We ran r2SCAN, of the electrons alone, at long wavelengths on Y₂Be₃Si₉O₂₄ (P6/m) and found that its refractive index n is 1.565 and its double refraction is 0.027.

When Rb₃TaO₄ (I4̄2m) is calculated with HSE06, on the structure from r2SCAN, the electronic contribution to the relative permittivity at the HSE06 level is 2.48.